First-principles data

Formula & Symmetry & Functional & Result \\
\hline
Cd2P2Se6 & R-3 & r2SCAN+rVV10 & calculated Kane energy of the transition across the least direct gap 0.00 eV; calculated height of the onset of absorption above the band gap 0.66 eV \\
ordered GeTe$_{0.5}$Se$_{0.25}$S$_{0.25}$ & Cm & r2SCAN & calculated Kane energy of the transition across the least direct gap 1.77 eV \\